HSE06 on r2SCAN geometries gives a Ga atom (with a share of the trapped electrons; neighbours O at 1.83, 1.90 and 1.91 Å; nearest metal Ga at 2.43 Å; 1.72 Å from the defect) at an O vacancy (charge 0; the missing O was bonded to 2 Ga and 1 Zn; nearest metals Ga at 1.2 Å, Ga at 1.7 Å, Zn at 2.7 Å, Ga at 3.1 Å and Zn at 3.3 Å) in a-GaZnO (Ga:Zn = 1:1) (remark: such values missed their lab check; a learned potential made the glass) a ⁷¹Ga quadrupolar coupling constant C_Q of 18.1 MHz and an EFG asymmetry parameter η of 0.84.
HSE06 predicts that oxygen at an interstitial site near the junction of orthorhombic-phase Hf0.5Zr0.5O2(100) and amorphous SiO2 (1.2 Å inward from interface 1 in amorphous SiO2, bonded to 1 O + 1 Si at q = +2 and to 1 Hf + 1 Si at q = -2) (remark: one site in one model; a metastable level; this method missed its lab check) has an ε(0/-1) − E_VBM (orthorhombic Hf0.5Zr0.5O2) of 2.74 eV, a depth of the (0/-1) trap level below the conduction band edge of orthorhombic Hf0.5Zr0.5O2 of 2.82 eV, an ε(0/-1) − E_VBM, a-SiO2 of 3.28 eV and a (0/-1) charge transition level below the CBM of amorphous SiO2 of 4.19 eV.
TASK gives interstitial H near the Al2O3/In0.5Ga0.5As(110) interface (0.2 Å into the amorphous Al2O3 from interface 2, the lower (110) face of In0.5Ga0.5As against Al2O3, bonded to 1 As at charge +1, bonded to 1 Al + 1 Ga at charge -1) (remark: one site in one model; shallow levels aren't counted; includes a wider rearrangement of the stack) a thermodynamically stable charge state for E_F at the In0.5Ga0.5As valence band maximum of 1 e and a stable charge state at the CBM of In0.5Ga0.5As of -1 e.
HSE06 predicts that C on O's site next to Nb on Hf's site in monoclinic HfO2 (space group P21/c) (charge 0, spin 1/2, on the O site with 4 Hf at a mean 2.20 Å, about C1 symmetry, nucleus: O with 3 Hf at 2.04 to 2.15 Å, 2.9 Å from the atom with the most spin) (remark: this charge is never the stable one) has a p-projected spin magnetization within the atom's PAW sphere of 0.019 electrons.
r²SCAN gives a S_{Si} center in 4H-silicon carbide (space group P6_3mc, hexagonal) (4H polytype, charge 0, Cs symmetry, local vibrational mode: the 2nd highest of 4 found about its light atoms, mostly of atoms other than the defect's S, in a phonon gap) a fraction of the mode's kinetic energy on a C atom 1.81 Å from the defect's S atom (larger fraction of 2 such atoms) of 0.36, a squared amplitude of the normalised mass-weighted eigenvector on a C atom 1.81 Å from the defect S, smaller of 2 such values of 0.30 and a mode kinetic energy fraction on the defect S of 0.09.
LDA gives wurtzite GaN with Ca on 16.7% of the cation sites and Hf on 16.7% of the cation sites ((0001) film at 0% biaxial strain, one quasi-random Ga32Ca8Hf8N48 cell, lowest unconstrained path found for polarization reversal in 48 formula units) (remark: not checked against measurements) a switching barrier E_b of 82.1 meV per formula unit.
rev-vdW-DF2//r2SCAN+rVV10 gives the reaction H* + H* → H2(g) (recombinative desorption) at two bonded surface atoms (Al-H and Sb-H) on otherwise uncovered (110) surface of AlSb (A = 1.61 nm² per surface cell) (remark: not checked against measurements) a reaction energy including product desorption of -0.01 eV, an E_rxn, adsorbed final state, no desorption of -0.06 eV and an energy required to desorb the gaseous product of 0.05 eV.
r2SCAN molecular dynamics gives one impact of a neutral 25 eV Xe atom on bare W(110) (incident along the normal, on a line that passes 0.87 Å from W at the top and 0.84 Å from W 2.1 Å below the top, slab at 0 K, depths below the host's highest atom, negative above it) (remark: one trajectory, not a mean) a distance between the projectile and the closest atom at time 60.8 fs of 1.96 Å, a distance between the projectile and the closest atom at time 89 fs of 2.34 Å, a distance between the projectile and the closest atom at time 137.9 fs of 3.17 Å, a distance between the projectile and the closest atom at time 161.4 fs of 3.62 Å, a distance between the projectile and the closest atom at time 184.9 fs of 4.06 Å and a distance between the projectile and the closest atom at time 231.8 fs of 5.06 Å.